Computed values

formula; space group; case; method; remark; result
La3Sb5Zr; P63/mcm, hexagonal; neutral lanthanum vacancy, 36-atom host supercell, chemical potentials taken from the elemental phases; DFT-HSE06; doubtful: it includes the strain energy of another functional's geometry; formation energy 4.68 eV
Ti6IrBi; Pm-3; Cu substituting for Ir, 1 in 4; DFT-HSE06; -; substitution energy 2.55 eV
ordered Hf0.5Zr0.5S0.5Se1.5; -; neutral selenium vacancy (site 1 of 3) in a sheet, cell size N_atoms = 48; DFT-r2SCAN; -; work function 4.91 eV
(100)-oriented K2O4PTl surface; Imm2, orthorhombic; d_slab = 14.2 Å; MACE-MPA-0 (machine-learned potential); -; surface energy 0.44 J/m2
Ba2Au3Ge; Pmm2; -; DFT-PBEsol; -; bulk modulus 52 GPa
K2NbO6Sn; Fm-3m, cubic; gallium dopant on a tin site, 1 in every 4 substituted; DFT-r2SCAN; -; substitution energy 1.99 eV
Al2FeRu; Fm-3m, cubic; silicon dopant on an aluminum site, 1 in every 16 substituted; DFT-PBEsol; -; "density of states within about 0.4 eV of the Fermi level 0.989 states/eV per atom; spin polarisation near the Fermi level -46.64 %; net spin moment of the cell 8.081 μB; largest spin moment on one atom 1.386 μB"
Ga3Ge2O14Pb3Sb; P321, trigonal; -; DD-r²SCANH; -; "computed widest gap near the Fermi level 4.799 eV; computed gap between filled and empty levels 4.799 eV"
HLiPd; P4/mmm, tetragonal; -; DFT-PBEsol; -; density of states within about 0.2 eV of the Fermi level 0.145 states/eV per atom
Ba3O7Ta2; I4/mmm, tetragonal; yttrium dopant on a tantalum site, 1 in every 4 substituted; r²SCAN+SOC; doubtful: it includes the strain energy of another functional's geometry; substitution energy -2.94 eV
WCo3; Pmmn; (100) surface, 6.1 Å film; PBEsol+DMFT; -; "largest lasting moment of a d shell in the paramagnet 0.616 μB; largest instantaneous moment of a d shell 1.551 μB; mass enhancement of the quasiparticles 1.839"
Bi2CaO6Sn; R3, rhombohedral; gallium dopant on a tin site, 1 in every 4 substituted; mBJ; -; "net spin moment of the cell 1 μB; largest spin moment on one atom 0.066 μB"